When an Al$_2$BAs$_3$(010) slab [Imm2] (11.4 Å thick film) is calculated with PBEsol+D3(BJ), the electron affinity is 4.08 eV.
We ran r²SCAN on InAg$_2$Mg [Fm-3m] and found that its lattice constant a is 6.689 Å, its density is 7.875 g/cm³, its mean distance to the nearest neighbour is 2.896 Å and its shortest distance between two atoms is 2.896 Å.
We ran BLYP on a Pt$_2$Rh$_5$(100) slab [I4/mmm] (5.4 Å thick film) (remark: doubtful: the cells may differ in a second way, such as a distortion that only some of them made, so their differences needn't come from the stated change) and found that its work function is 4.64 eV.
When WSSe [Pmma] is calculated with HSE06+D3(BJ) (remark: doubtful), the mean electron mass is 0.46 m_e.